crystal	system	functional	remark	quadrupole coupling C_Q of ¹¹⁵In [MHz]
a-InGaZnO4 cooled at a rate of 270 × 10¹² K/s	In atom (bonded to 6 O; 3.35 Å from the defect) at interstitial H (charge -1; as a hydroxyl; nearest metals Ga at 2.3 Å, Ga at 2.8 Å, In at 3.3 Å, In at 3.3 Å and In at 3.6 Å)	LAK on r2SCAN geometries	such values missed their lab check, which had only other elements; a learned potential made the glass; metals trap two of the electrons, and in HSE06 such forms are almost never as stable as charge +1	-181